Computed values

We ran DFT-r2SCAN on a RuBe2(10-10) slab (space group P63/mmc) and found that its surface energy σ is 2.70 J/m2. We ran DFT-r2SCAN on Pt and found that its mass per unit volume is 21.18 g/cm³, its cohesive energy of the solid is 5.68 eV per atom and its DOS(EF) is 1.916 per eV per atom. As measured, it has a density of 21.4 g/cm³ (fcc, 293 K) and a cohesive energy of 564 kJ/mol (fcc). We ran r2SCAN+rVV10 on Zr4PbC2 (space group Cmcm) and found that its shear modulus μ is 90 GPa and its Young's modulus is 226 GPa. When D022 TaNi3 (space group I4/mmm) is calculated with RPA on RPBE's orbitals, for r2SCAN's lowest face, the surface energy γ (RPA) is 2.73 J/m2. We ran r2SCAN+rVV10 on S2I2O11 (space group P21/c) and found that its magnetic moment per atom is 0.00 μB/atom. We ran PET-MAD on the (10-11) surface of V3Mo3Ge2 (space group R32) and found that its non-dissociative H2O adsorption energy for structures optimised and evaluated with a machine-learning interatomic potential is -0.83 eV. When Cu at the Mg position in Ca2MgO3 (space group P-3m1) is calculated with r2SCAN, against HSE06's band edges, the donor ionization energy is 4.17 eV, the defect acceptor level above the valence band edge is 3.02 eV and the deepest defect transition level, from the nearer of the VBM and CBM is 2.71 eV. We ran the study of a defect (r2SCAN+rVV10, against HSE06's band edges, with one trapped carrier's self-interaction removed) on Cu at the Cd position in ordered Mg0.25Cd0.5Zn0.25Se (space group I-4) and found that its mid-gap defect formation energy in the most favourable chemical-potential limit is 0.38 eV and its E_form (lowest-energy defect site, midgap EF, growth conditions favouring the defect) is 0.38 eV. We ran DFT-r2SCAN on Sc5TeSe5 (space group C2/m) and found that its mean atomic volume is 22.9 Å³ per atom. We ran r2SCAN+rVV10 on VSe5 (space group Cmcm) and found that its sliding barrier ΔE_slide is 3.34 meV/Å^2 and its energy barrier for interlayer sliding at the more resistant gap if two exist is 3.34 meV/Å^2. When Zr3Te2 (space group I4/mmm) is calculated with r2SCAN+rVV10, the shear modulus μ is 38 GPa and the Young's modulus is 92 GPa. When Cu16Zn8Sn7CS32 (space group Cm) is calculated with r2SCANh, the mean atomic volume is 19.3 Å³ per atom. When the (201) surface of Ti5Te (space group C2/m) is calculated with DFT-r2SCAN, the surface energy σ is 1.46 J/m2. We ran r2SCAN+rVV10 on AgI (space group F-43m) and found that its electron effective mass m* is 0.21 m0. In experiments on AgI (phase not stated), the electron mass is 0.53 m_e (weighted average over directions). When Zr5Sb3As (space group P63/mcm) is calculated with DFT-r2SCAN, the mean atomic volume is 21.3 Å³ per atom. We ran DFT-r2SCAN on Er5S7 (space group C2/m) and found that its bulk modulus B0 is 87 GPa. When a Ti5Rh6Ge(121) slab (space group P2/m) is calculated with DFT-r2SCAN, the surface energy σ is 1.85 J/m2. When Cu2SnTe2S (space group Cmc21) is calculated with HSE06 with spin-orbit coupling, the Eg (HSE06+SOC) is 0.52 eV. We ran DFT-r2SCAN on Ba2PrGaS5 (space group Ima2) (remark: 4f levels left out) and found that its calculated E_gap is 2.28 eV. When the (100) surface of ScPtGe (space group Pnma) is calculated with DFT-r2SCAN, the work function Φ is 2.92 eV. When a HfTiAl(10-12) slab (space group P63/mmc) is calculated with DFT-r2SCAN, the surface energy σ is 2.03 J/m2. When TlGe3SbTe5 (space group Cm) is calculated with DFT-HSE06, the calculated E_gap is 0.30 eV. When a Gd3Pd2(120) slab (space group Pbam) (slab: large) is calculated with DFT-r2SCAN, the *OH adsorption energy ΔE from r2SCAN is -2.67 eV. We ran DFT-r2SCAN on Ti2B3 (space group Cmcm) and found that its shear modulus μ is 236 GPa and its Young's modulus is 534 GPa.